Q: What does r2SCAN+rVV10 give for 1T-NiTe2?
A: The lowest Γ-point phonon frequency excluding acoustic modes (imaginary reported as negative) is 80.60 1/cm.